Relaxed structures from a DFT study of Br at the Σ5 (310)[001] symmetric tilt grain boundary in fcc Cu

They can include metastable forms and reference structures, such as a clean host or a free molecule. Learned potentials proposed many of the starting structures, and made any amorphous part.

A periodic cell (BrCu159), relaxed in r2SCAN with the first 24 atoms held:
160
Lattice="7.1513 5.6536 0 -7.1513 5.6536 0 0 0 23.2678" pbc="T T T"
Cu 0.894 0.896 0
Cu -4.469 4.713 0
Cu -0.894 4.713 0
Cu 2.682 4.714 0
Cu -2.682 6.549 0
Cu 0.894 6.549 0
Cu 4.47 6.549 0
Cu -0.894 10.367 0
Cu -2.681 3.13 1.147
Cu 0.894 3.131 1.147
Cu -2.682 8.784 1.147
Cu 0.894 8.784 1.147
Cu -0.894 1.404 1.563
Cu -4.469 7.059 1.563
Cu -0.894 7.058 1.563
Cu 2.682 7.058 1.563
Cu -0.894 1.404 21.704
Cu -4.469 7.059 21.704
Cu -0.894 7.058 21.704
Cu 2.682 7.058 21.704
Cu -2.681 3.13 22.12
Cu 0.894 3.131 22.12
Cu -2.682 8.784 22.12
Cu 0.894 8.784 22.12
Cu -6.254 5.357 2.088
Cu -2.677 5.356 2.092
Cu 0.891 5.356 2.092
Cu 4.467 5.357 2.085
Cu -4.464 3.697 2.691
Cu -0.893 3.693 2.698
Cu 2.679 3.697 2.693
Cu -0.893 9.356 2.682
Cu 0.895 1.952 3.279
Cu -2.68 7.607 3.277
Cu 0.896 7.607 3.276
Cu 4.469 7.606 3.278
Cu -4.464 5.929 3.811
Cu -0.893 5.928 3.821
Cu 2.679 5.929 3.81
Cu 6.259 5.933 3.809
Cu -2.678 4.233 4.379
Cu 0.891 4.232 4.379
Cu 4.468 4.241 4.359
Cu 0.901 9.895 4.36
Cu 2.684 2.538 4.947
Cu -0.891 8.201 4.933
Cu 2.684 8.191 4.948
Cu -0.893 2.534 4.955
Cu 0.904 0.838 5.513
Cu -2.681 6.489 5.513
Cu 0.896 6.489 5.51
Cu 4.463 6.491 5.513
Cu -0.89 10.475 6.043
Cu -4.464 4.799 6.065
Cu -0.892 4.788 6.079
Cu 2.679 4.801 6.061
Cu -2.689 3.092 6.643
Cu 0.904 3.093 6.641
Cu -2.679 8.774 6.607
Cu 0.895 8.774 6.61
Cu -0.89 1.407 7.21
Cu -4.467 7.052 7.21
Cu -0.89 7.058 7.172
Cu 2.684 7.055 7.211
Cu -2.688 5.346 7.771
Cu 0.907 5.347 7.767
Cu -6.24 5.381 7.765
Cu 4.457 5.383 7.764
Cu -0.888 3.63 8.322
Cu -4.472 3.7 8.334
Cu 2.689 3.702 8.33
Cu -0.892 9.405 8.262
Cu -2.709 7.639 8.802
Cu 0.924 7.64 8.81
Cu 0.928 1.945 8.923
Cu 4.443 7.601 8.924
Cu -0.885 5.795 9.403
Cu -4.408 5.956 9.542
Cu 2.626 5.959 9.545
Cu 6.262 5.98 9.471
Cu 4.463 4.372 10.023
Cu 0.905 10.023 10.03
Cu -2.688 4.219 10.085
Cu 0.91 4.214 10.086
Cu -0.892 2.501 10.49
Cu 2.725 2.524 10.486
Cu 2.646 8.181 10.492
Br -0.905 7.925 10.598
Cu 0.979 0.98 11.603
Cu -0.889 4.705 11.646
Cu 4.386 6.638 11.619
Cu -4.505 4.708 11.653
Cu 2.73 4.701 11.652
Cu 6.259 4.988 11.673
Cu -2.817 6.439 11.934
Cu 1.043 6.434 11.925
Cu -0.891 2.459 12.795
Cu 2.695 2.514 12.81
Cu 2.676 8.174 12.813
Cu -0.887 8.238 12.905
Cu -2.676 4.208 13.225
Cu 0.899 4.207 13.222
Cu 0.881 9.93 13.247
Cu 4.493 4.273 13.251
Cu -4.48 5.927 13.784
Cu -0.891 5.924 13.768
Cu 2.701 5.928 13.779
Cu 6.26 5.937 13.849
Cu 0.9 1.945 14.375
Cu -2.686 7.598 14.387
Cu 0.908 7.599 14.387
Cu 4.471 7.599 14.376
Cu -0.889 3.668 14.945
Cu -4.469 3.684 14.96
Cu 2.687 3.683 14.958
Cu -0.89 9.348 15.001
Cu -6.243 5.367 15.52
Cu -2.676 5.353 15.492
Cu 0.896 5.354 15.491
Cu 4.462 5.367 15.52
Cu -0.891 1.404 16.078
Cu -0.891 7.049 16.054
Cu -4.466 7.053 16.065
Cu 2.685 7.052 16.063
Cu -2.68 3.099 16.634
Cu 0.898 3.099 16.635
Cu -2.684 8.752 16.644
Cu 0.902 8.752 16.646
Cu -4.464 4.799 17.206
Cu -0.891 4.796 17.191
Cu 2.68 4.797 17.204
Cu -0.892 10.456 17.215
Cu -2.677 6.486 17.746
Cu 0.894 6.485 17.746
Cu 0.899 0.837 17.763
Cu 4.47 6.491 17.763
Cu -0.892 2.538 18.32
Cu 2.682 2.535 18.322
Cu -0.892 8.187 18.314
Cu 2.684 8.189 18.321
Cu -2.678 4.235 18.895
Cu 0.893 4.235 18.896
Cu 4.468 4.236 18.899
Cu 0.897 9.89 18.901
Cu -4.465 5.928 19.456
Cu -0.892 5.926 19.451
Cu 2.678 5.928 19.454
Cu 6.258 5.93 19.459
Cu 0.895 1.954 19.992
Cu -2.679 7.605 19.986
Cu 0.893 7.605 19.986
Cu 4.47 7.606 19.992
Cu -4.469 3.696 20.576
Cu -0.894 3.695 20.575
Cu 2.681 3.696 20.575
Cu -0.894 9.348 20.572
Cu -6.256 5.357 21.177
Cu -2.678 5.356 21.177
Cu 0.892 5.357 21.177
Cu 4.47 5.356 21.177

A periodic cell (BrCu159), relaxed in r2SCAN with the first 24 atoms held:
160
Lattice="7.1513 5.6536 0 -7.1513 5.6536 0 0 0 23.2678" pbc="T T T"
Cu 0.894 0.896 0
Cu -4.469 4.713 0
Cu -0.894 4.713 0
Cu 2.682 4.714 0
Cu -2.682 6.549 0
Cu 0.894 6.549 0
Cu 4.47 6.549 0
Cu -0.894 10.367 0
Cu -2.681 3.13 1.147
Cu 0.894 3.131 1.147
Cu -2.682 8.784 1.147
Cu 0.894 8.784 1.147
Cu -0.894 1.404 1.563
Cu -4.469 7.059 1.563
Cu -0.894 7.058 1.563
Cu 2.682 7.058 1.563
Cu -0.894 1.404 21.704
Cu -4.469 7.059 21.704
Cu -0.894 7.058 21.704
Cu 2.682 7.058 21.704
Cu -2.681 3.13 22.12
Cu 0.894 3.131 22.12
Cu -2.682 8.784 22.12
Cu 0.894 8.784 22.12
Cu -6.255 5.357 2.091
Cu -2.683 5.356 2.091
Cu 0.892 5.356 2.089
Cu 4.469 5.357 2.091
Cu -4.468 3.696 2.695
Cu -0.895 3.696 2.697
Cu 2.68 3.698 2.69
Cu -0.892 9.349 2.692
Cu 0.894 1.953 3.279
Cu -2.682 7.606 3.279
Cu 0.895 7.607 3.278
Cu 4.469 7.606 3.279
Cu -4.468 5.931 3.816
Cu -0.893 5.931 3.815
Cu 2.679 5.929 3.812
Cu 6.26 5.929 3.814
Cu -2.682 4.239 4.377
Cu 0.892 4.237 4.369
Cu 4.471 4.236 4.362
Cu 0.899 9.892 4.37
Cu 2.681 2.54 4.95
Cu -0.897 2.537 4.953
Cu -0.887 8.193 4.951
Cu 2.687 8.191 4.952
Cu 0.894 0.84 5.517
Cu -2.68 6.492 5.518
Cu 0.898 6.492 5.516
Cu 4.469 6.487 5.512
Cu -4.465 4.805 6.071
Cu -0.895 4.805 6.069
Cu 2.685 4.801 6.059
Cu -0.892 10.454 6.06
Cu -2.682 3.104 6.637
Cu 0.887 3.105 6.626
Cu -2.679 8.766 6.614
Cu 0.903 8.757 6.63
Cu -0.903 1.399 7.212
Cu -4.474 7.064 7.207
Cu -0.884 7.064 7.207
Cu 2.695 7.051 7.213
Cu -6.27 5.359 7.755
Cu -2.679 5.372 7.783
Cu 0.91 5.361 7.754
Cu 4.473 5.357 7.767
Cu -4.466 3.677 8.313
Cu -0.891 3.68 8.311
Cu 2.678 3.698 8.306
Cu -0.885 9.348 8.309
Cu -2.68 7.644 8.835
Cu 0.872 1.948 8.876
Cu 0.92 7.602 8.882
Cu 4.475 7.574 8.904
Cu -4.518 5.919 9.449
Cu -0.842 5.922 9.452
Cu 2.679 5.938 9.513
Cu 6.268 5.936 9.512
Cu -2.678 4.18 9.996
Cu 0.884 4.267 10.048
Cu 4.472 4.281 10.029
Cu 0.91 9.917 10.053
Cu 2.575 2.56 10.442
Cu -0.789 8.209 10.446
Cu -0.887 2.501 10.477
Cu 2.686 8.156 10.481
Cu 0.855 0.911 11.629
Cu -4.459 4.707 11.633
Cu -0.895 4.707 11.633
Cu 2.695 4.76 11.632
Cu 0.933 6.568 11.641
Cu 4.473 6.587 11.64
Br -2.69 6.917 11.629
Cu -0.902 10.411 11.631
Cu -0.888 2.502 12.787
Cu 2.589 2.559 12.823
Cu -0.792 8.213 12.825
Cu 2.681 8.155 12.791
Cu 0.885 4.264 13.214
Cu 4.475 4.283 13.24
Cu 0.911 9.917 13.213
Cu -2.675 4.176 13.267
Cu -4.515 5.92 13.815
Cu -0.84 5.92 13.817
Cu 2.677 5.937 13.755
Cu 6.269 5.935 13.754
Cu 0.877 1.947 14.384
Cu -2.676 7.647 14.435
Cu 0.919 7.602 14.387
Cu 4.474 7.571 14.36
Cu -4.467 3.679 14.953
Cu -0.889 3.679 14.952
Cu 2.68 3.697 14.961
Cu -0.884 9.351 14.962
Cu -6.267 5.359 15.511
Cu -2.679 5.371 15.483
Cu 0.913 5.361 15.511
Cu 4.472 5.359 15.502
Cu -0.9 1.4 16.053
Cu -4.472 7.062 16.059
Cu -0.885 7.064 16.06
Cu 2.695 7.053 16.054
Cu -2.677 3.105 16.628
Cu 0.89 3.103 16.637
Cu 0.905 8.757 16.639
Cu -2.679 8.768 16.654
Cu -4.465 4.805 17.197
Cu -0.893 4.805 17.197
Cu 2.686 4.801 17.208
Cu -0.891 10.456 17.209
Cu -2.679 6.49 17.746
Cu 0.899 6.492 17.75
Cu 0.894 0.84 17.751
Cu 4.473 6.489 17.754
Cu -0.895 2.538 18.314
Cu 2.681 2.538 18.316
Cu -0.89 8.192 18.317
Cu 2.689 8.193 18.314
Cu -2.678 4.24 18.891
Cu 0.893 4.237 18.896
Cu 4.473 4.238 18.905
Cu 0.898 9.892 18.898
Cu -4.468 5.93 19.451
Cu -0.892 5.931 19.451
Cu 2.683 5.93 19.454
Cu 6.261 5.931 19.455
Cu 0.895 1.953 19.988
Cu -2.68 7.605 19.986
Cu 0.896 7.608 19.987
Cu 4.471 7.607 19.988
Cu -4.467 3.696 20.572
Cu -0.895 3.696 20.573
Cu 2.681 3.695 20.576
Cu -0.892 9.35 20.576
Cu -6.255 5.357 21.177
Cu -2.68 5.357 21.175
Cu 0.894 5.358 21.176
Cu 4.471 5.358 21.177

A periodic cell (BrCu159), relaxed in r2SCAN with the first 24 atoms held:
160
Lattice="7.1513 5.6536 0 -7.1513 5.6536 0 0 0 23.2678" pbc="T T T"
Cu 0.894 0.896 0
Cu -4.469 4.713 0
Cu -0.894 4.713 0
Cu 2.682 4.714 0
Cu -2.682 6.549 0
Cu 0.894 6.549 0
Cu 4.47 6.549 0
Cu -0.894 10.367 0
Cu -2.681 3.13 1.147
Cu 0.894 3.131 1.147
Cu -2.682 8.784 1.147
Cu 0.894 8.784 1.147
Cu -0.894 1.404 1.563
Cu -4.469 7.059 1.563
Cu -0.894 7.058 1.563
Cu 2.682 7.058 1.563
Cu -0.894 1.404 21.704
Cu -4.469 7.059 21.704
Cu -0.894 7.058 21.704
Cu 2.682 7.058 21.704
Cu -2.681 3.13 22.12
Cu 0.894 3.131 22.12
Cu -2.682 8.784 22.12
Cu 0.894 8.784 22.12
Cu -6.257 5.357 2.09
Cu -2.68 5.355 2.089
Cu 0.893 5.356 2.09
Cu 4.469 5.357 2.09
Cu -4.47 3.695 2.693
Cu -0.893 3.694 2.691
Cu 2.683 3.695 2.696
Cu -0.893 9.349 2.694
Cu 0.896 1.953 3.275
Cu -2.679 7.605 3.28
Cu 0.892 7.604 3.28
Cu 4.468 7.607 3.273
Cu -4.463 5.929 3.808
Cu -0.893 5.926 3.817
Cu 2.679 5.929 3.812
Cu 6.259 5.93 3.807
Cu -2.679 4.232 4.37
Cu 0.892 4.233 4.372
Cu 4.471 4.238 4.37
Cu 0.897 9.892 4.369
Cu -0.891 2.537 4.948
Cu 2.685 2.535 4.949
Cu 2.682 8.189 4.947
Cu -0.892 8.191 4.953
Cu 0.902 0.839 5.501
Cu -2.679 6.484 5.519
Cu 0.891 6.483 5.521
Cu 4.467 6.493 5.5
Cu -4.461 4.801 6.058
Cu -0.893 4.788 6.072
Cu 2.678 4.8 6.059
Cu -0.891 10.462 6.057
Cu -2.685 3.095 6.636
Cu 0.901 3.095 6.636
Cu -2.683 8.754 6.623
Cu 0.899 8.755 6.619
Cu -0.89 1.424 7.189
Cu -0.892 7.037 7.202
Cu -4.464 7.052 7.212
Cu 2.682 7.055 7.207
Cu -6.245 5.38 7.738
Cu 4.461 5.379 7.737
Cu -2.682 5.348 7.78
Cu 0.9 5.348 7.779
Cu -4.457 3.686 8.297
Cu -0.889 3.678 8.322
Cu 2.675 3.682 8.298
Cu -0.891 9.317 8.277
Cu 0.912 1.958 8.927
Cu -2.668 7.578 8.876
Cu 0.888 7.58 8.868
Cu 4.456 7.613 8.927
Cu 6.257 5.984 9.378
Cu -0.887 5.886 9.489
Cu -4.469 5.954 9.518
Cu 2.685 5.955 9.515
Cu 4.439 4.222 9.913
Cu 0.929 9.879 9.917
Cu -2.705 4.243 10.077
Cu 0.925 4.242 10.073
Cu 2.752 2.547 10.471
Cu -0.89 2.551 10.477
Cu -0.886 8.051 10.452
Cu 2.614 8.202 10.469
Cu 1.04 1.214 11.649
Cu -4.524 4.783 11.633
Cu -0.889 4.777 11.632
Cu 2.744 4.78 11.628
Cu -2.701 6.562 11.621
Cu 0.922 6.56 11.636
Cu 4.328 6.861 11.632
Br -0.893 10.45 11.629
Cu -0.891 2.556 12.794
Cu 2.766 2.55 12.797
Cu -0.89 8.046 12.811
Cu 2.614 8.209 12.795
Cu -2.704 4.249 13.191
Cu 0.928 4.242 13.187
Cu 4.444 4.232 13.348
Cu 0.931 9.886 13.353
Cu 2.686 5.957 13.744
Cu -0.889 5.884 13.777
Cu -4.463 5.957 13.751
Cu 6.264 5.99 13.883
Cu 0.918 1.961 14.337
Cu 4.456 7.618 14.34
Cu -2.665 7.583 14.397
Cu 0.89 7.583 14.389
Cu -0.889 3.679 14.947
Cu -4.456 3.688 14.969
Cu 2.678 3.686 14.968
Cu -0.891 9.322 14.987
Cu -6.245 5.384 15.529
Cu -2.68 5.351 15.488
Cu 0.902 5.351 15.485
Cu 4.465 5.383 15.525
Cu -0.892 1.427 16.076
Cu -0.888 7.041 16.063
Cu -4.462 7.056 16.058
Cu 2.683 7.055 16.053
Cu -2.683 3.098 16.631
Cu 0.903 3.097 16.629
Cu -2.681 8.758 16.645
Cu 0.9 8.758 16.645
Cu -4.461 4.803 17.208
Cu -0.891 4.793 17.195
Cu 2.679 4.803 17.209
Cu -0.892 10.462 17.209
Cu -2.676 6.488 17.746
Cu 0.896 6.487 17.747
Cu 0.901 0.84 17.764
Cu 4.468 6.494 17.762
Cu -0.891 2.539 18.318
Cu 2.684 2.537 18.32
Cu -0.89 8.194 18.314
Cu 2.683 8.189 18.316
Cu -2.677 4.237 18.895
Cu 0.894 4.236 18.895
Cu 4.47 4.239 18.897
Cu 0.897 9.891 18.897
Cu -0.892 5.928 19.45
Cu -4.463 5.931 19.457
Cu 2.679 5.929 19.457
Cu 6.259 5.93 19.458
Cu 0.895 1.955 19.991
Cu -2.677 7.606 19.986
Cu 0.893 7.606 19.987
Cu 4.47 7.608 19.992
Cu -4.469 3.697 20.573
Cu -0.893 3.696 20.575
Cu 2.682 3.696 20.574
Cu -0.894 9.35 20.574
Cu -6.256 5.358 21.175
Cu -2.678 5.356 21.178
Cu 0.893 5.357 21.177
Cu 4.468 5.357 21.177

A periodic cell (BrCu160), relaxed in r2SCAN with the first 24 atoms held:
161
Lattice="7.1513 5.6536 0 -7.1513 5.6536 0 0 0 23.2678" pbc="T T T"
Cu 0.894 0.896 0
Cu -4.469 4.713 0
Cu -0.894 4.713 0
Cu 2.682 4.714 0
Cu -2.682 6.549 0
Cu 0.894 6.549 0
Cu 4.47 6.549 0
Cu -0.894 10.367 0
Cu -2.681 3.13 1.147
Cu 0.894 3.131 1.147
Cu -2.682 8.784 1.147
Cu 0.894 8.784 1.147
Cu -0.894 1.404 1.563
Cu -4.469 7.059 1.563
Cu -0.894 7.058 1.563
Cu 2.682 7.058 1.563
Cu -0.894 1.404 21.704
Cu -4.469 7.059 21.704
Cu -0.894 7.058 21.704
Cu 2.682 7.058 21.704
Cu -2.681 3.13 22.12
Cu 0.894 3.131 22.12
Cu -2.682 8.784 22.12
Cu 0.894 8.784 22.12
Cu -6.261 5.361 2.085
Cu -2.691 5.361 2.085
Cu 0.892 5.362 2.078
Cu 4.473 5.362 2.086
Cu -4.475 3.706 2.689
Cu -0.898 3.71 2.676
Cu 2.684 3.71 2.675
Cu -0.893 9.361 2.682
Cu 0.886 1.966 3.274
Cu -2.684 7.619 3.26
Cu 0.894 7.616 3.274
Cu 4.465 7.617 3.272
Cu -4.486 5.944 3.803
Cu -0.895 5.945 3.793
Cu 2.681 5.942 3.801
Cu 6.253 5.943 3.813
Cu 0.899 4.262 4.335
Cu -2.691 4.252 4.358
Cu 4.47 4.252 4.36
Cu 0.882 9.907 4.365
Cu -0.908 2.564 4.928
Cu 2.683 2.562 4.922
Cu -0.897 8.212 4.931
Cu 2.678 8.207 4.944
Cu 0.876 0.863 5.512
Cu -2.689 6.52 5.463
Cu 0.898 6.509 5.504
Cu 4.46 6.51 5.501
Cu -4.491 4.822 6.04
Cu -0.891 4.838 6.019
Cu 2.694 4.828 6.051
Cu -0.91 10.474 6.068
Cu -2.701 3.135 6.623
Cu 0.891 3.165 6.551
Cu -2.683 8.779 6.624
Cu 0.882 8.78 6.61
Cu -0.94 1.446 7.189
Cu -4.445 7.083 7.159
Cu -0.909 7.087 7.175
Cu 2.685 7.081 7.211
Cu -2.694 5.43 7.662
Cu 0.912 5.385 7.745
Cu -6.289 5.386 7.757
Cu 4.449 5.401 7.774
Cu -4.51 3.737 8.303
Cu 2.713 3.728 8.312
Cu -0.915 3.764 8.258
Cu -0.918 9.334 8.322
Cu 0.953 2.049 8.656
Cu 0.873 7.619 8.819
Cu -2.69 7.6 8.919
Cu 4.414 7.715 8.913
Cu 6.162 5.869 9.433
Cu -4.561 6.002 9.497
Cu -0.861 5.995 9.465
Cu 2.733 5.952 9.545
Cu -2.711 4.512 9.833
Cu 0.903 4.396 10.008
Cu 4.466 4.224 10.113
Cu 0.878 9.945 10.054
Cu 2.682 2.544 10.47
Cu 2.476 8.149 10.458
Cu -0.835 8.161 10.485
Br -0.223 2.137 10.742
Cu -2.56 2.851 11.419
Cu -2.752 6.671 11.535
Cu -4.332 4.651 11.64
Cu 2.619 4.662 11.678
Cu -1.004 4.877 11.656
Cu 0.877 6.512 11.699
Cu -0.867 10.296 11.68
Cu 4.394 6.235 12.03
Cu -6.049 6.281 12.099
Cu 2.705 2.448 12.829
Cu -0.89 8.047 12.803
Cu 2.672 8.043 12.818
Cu -0.847 2.473 13.032
Cu 0.941 9.753 13.241
Cu 4.479 4.102 13.262
Cu 0.871 4.225 13.285
Cu -2.645 4.205 13.4
Cu -4.408 5.849 13.84
Cu 2.665 5.831 13.836
Cu 6.282 5.814 13.831
Cu -0.881 5.872 13.854
Cu -2.663 7.522 14.415
Cu 0.904 7.52 14.4
Cu 4.458 7.507 14.413
Cu 0.959 1.879 14.46
Cu -4.465 3.599 14.996
Cu 2.69 3.609 14.992
Cu -0.874 9.239 14.97
Cu -0.863 3.646 15.074
Cu -6.239 5.284 15.518
Cu 4.481 5.281 15.521
Cu -2.673 5.313 15.585
Cu 0.91 5.307 15.563
Cu -0.881 1.34 16.074
Cu -4.443 6.993 16.116
Cu -0.878 6.994 16.108
Cu 2.691 6.991 16.094
Cu -2.678 3.042 16.667
Cu 0.918 3.049 16.692
Cu -2.667 8.698 16.66
Cu 0.902 8.697 16.661
Cu -4.468 4.747 17.234
Cu 2.697 4.75 17.233
Cu -0.882 10.403 17.207
Cu -0.883 4.759 17.264
Cu 0.899 0.789 17.766
Cu 4.483 6.442 17.765
Cu -2.669 6.452 17.801
Cu 0.908 6.45 17.79
Cu -0.888 2.495 18.331
Cu 2.693 2.5 18.35
Cu -0.885 8.157 18.341
Cu 2.688 8.151 18.339
Cu -2.681 4.203 18.916
Cu 0.905 4.208 18.927
Cu 4.482 4.205 18.91
Cu 0.896 9.858 18.913
Cu -4.471 5.903 19.47
Cu -0.884 5.907 19.483
Cu 2.695 5.903 19.471
Cu 6.264 5.9 19.463
Cu 0.894 1.931 19.997
Cu -2.677 7.589 20.009
Cu 0.9 7.588 20.004
Cu 4.476 7.584 19.996
Cu -4.469 3.681 20.583
Cu -0.893 3.681 20.581
Cu 2.687 3.685 20.586
Cu -0.891 9.336 20.585
Cu -6.257 5.349 21.186
Cu -2.681 5.348 21.184
Cu 0.901 5.349 21.19
Cu 4.477 5.349 21.186

A periodic cell (BrCu159), relaxed in r2SCAN with the first 24 atoms held:
160
Lattice="7.1513 5.6536 0 -7.1513 5.6536 0 0 0 23.2678" pbc="T T T"
Cu 0.894 0.896 0
Cu -4.469 4.713 0
Cu -0.894 4.713 0
Cu 2.682 4.714 0
Cu -2.682 6.549 0
Cu 0.894 6.549 0
Cu 4.47 6.549 0
Cu -0.894 10.367 0
Cu -2.681 3.13 1.147
Cu 0.894 3.131 1.147
Cu -2.682 8.784 1.147
Cu 0.894 8.784 1.147
Cu -0.894 1.404 1.563
Cu -4.469 7.059 1.563
Cu -0.894 7.058 1.563
Cu 2.682 7.058 1.563
Cu -0.894 1.404 21.704
Cu -4.469 7.059 21.704
Cu -0.894 7.058 21.704
Cu 2.682 7.058 21.704
Cu -2.681 3.13 22.12
Cu 0.894 3.131 22.12
Cu -2.682 8.784 22.12
Cu 0.894 8.784 22.12
Cu -6.255 5.352 2.086
Cu -2.681 5.352 2.088
Cu 0.894 5.351 2.088
Cu 4.471 5.351 2.088
Cu -4.469 3.688 2.691
Cu -0.893 3.687 2.695
Cu 2.682 3.688 2.695
Cu -0.891 9.342 2.694
Cu 0.896 1.94 3.275
Cu -2.681 7.596 3.279
Cu 0.893 7.594 3.274
Cu 4.471 7.592 3.272
Cu -4.467 5.914 3.811
Cu -0.895 5.915 3.813
Cu 2.68 5.914 3.812
Cu 6.264 5.914 3.812
Cu -2.681 4.219 4.364
Cu 0.891 4.222 4.368
Cu 4.472 4.218 4.369
Cu 0.9 9.875 4.367
Cu -0.895 2.515 4.943
Cu 2.684 2.518 4.948
Cu -0.893 8.172 4.947
Cu 2.687 8.17 4.941
Cu 0.901 0.812 5.514
Cu -2.681 6.467 5.511
Cu 0.889 6.468 5.511
Cu 4.472 6.469 5.495
Cu -4.457 4.775 6.067
Cu -0.902 4.775 6.066
Cu 2.679 4.774 6.061
Cu -0.887 10.428 6.061
Cu -2.679 3.072 6.622
Cu 0.873 3.068 6.606
Cu -2.68 8.725 6.638
Cu 0.918 8.727 6.604
Cu -0.899 1.37 7.201
Cu -4.457 7.023 7.21
Cu -0.901 7.027 7.206
Cu 2.692 7.028 7.198
Cu 4.47 5.348 7.719
Cu -6.234 5.326 7.759
Cu -2.676 5.316 7.776
Cu 0.874 5.325 7.754
Cu -4.448 3.646 8.327
Cu -0.908 3.642 8.325
Cu 2.621 3.625 8.271
Cu -0.829 9.283 8.275
Cu 0.89 1.933 8.862
Cu -2.678 7.52 8.91
Cu 0.907 7.591 8.856
Cu 4.471 7.582 8.897
Cu -4.464 5.89 9.493
Cu -0.888 5.887 9.487
Cu 2.566 5.949 9.464
Cu 6.375 5.95 9.466
Cu 0.867 4.187 10.034
Cu 0.926 9.847 10.041
Cu -2.678 4.217 10.084
Br 4.473 4.29 10.251
Cu 2.571 2.399 10.504
Cu -0.912 2.472 10.506
Cu -0.769 8.048 10.504
Cu 2.701 8.124 10.506
Cu -4.49 4.77 11.632
Cu -0.864 4.77 11.629
Cu 2.576 4.825 11.687
Cu -2.676 6.563 11.702
Cu -0.781 10.488 11.689
Cu 0.905 0.978 11.764
Cu 0.893 6.629 11.774
Cu 4.474 6.765 11.934
Cu -0.857 2.577 12.817
Cu 2.682 2.569 12.811
Cu -0.883 8.226 12.809
Cu 2.655 8.235 12.816
Cu -2.676 4.271 13.203
Cu 0.887 4.28 13.265
Cu 4.475 4.304 13.289
Cu 0.909 9.939 13.264
Cu -4.453 5.979 13.744
Cu -0.9 5.978 13.744
Cu 2.682 5.997 13.788
Cu 6.265 5.997 13.792
Cu 0.909 1.985 14.387
Cu -2.676 7.642 14.354
Cu 0.891 7.641 14.385
Cu 4.472 7.656 14.383
Cu -4.462 3.73 14.96
Cu -0.895 3.729 14.961
Cu 2.687 3.73 14.96
Cu -0.892 9.385 14.96
Cu -6.244 5.406 15.501
Cu -2.676 5.4 15.478
Cu 0.889 5.406 15.501
Cu 4.472 5.416 15.512
Cu -4.456 7.089 16.047
Cu -0.898 7.09 16.047
Cu -0.888 1.443 16.067
Cu 2.682 7.096 16.065
Cu -2.679 3.136 16.637
Cu 0.9 3.135 16.632
Cu -2.678 8.788 16.63
Cu 0.893 8.789 16.631
Cu -4.462 4.832 17.2
Cu -0.895 4.831 17.2
Cu 2.682 4.834 17.198
Cu -0.89 10.488 17.199
Cu 0.902 0.866 17.75
Cu -2.678 6.515 17.744
Cu 0.891 6.517 17.749
Cu 4.473 6.519 17.756
Cu -0.889 2.563 18.318
Cu 2.685 2.561 18.313
Cu -0.894 8.215 18.312
Cu 2.681 8.217 18.317
Cu -2.679 4.257 18.896
Cu 0.895 4.258 18.892
Cu 4.471 4.257 18.893
Cu 0.895 9.912 18.893
Cu -4.467 5.946 19.452
Cu -0.894 5.946 19.453
Cu 2.68 5.945 19.453
Cu 6.26 5.945 19.453
Cu 0.896 1.966 19.988
Cu -2.68 7.62 19.985
Cu 0.893 7.62 19.987
Cu 4.471 7.621 19.986
Cu -4.47 3.707 20.575
Cu -0.893 3.707 20.576
Cu 2.682 3.706 20.575
Cu -0.894 9.36 20.574
Cu -6.255 5.362 21.175
Cu -2.68 5.362 21.176
Cu 0.894 5.362 21.176
Cu 4.469 5.362 21.175
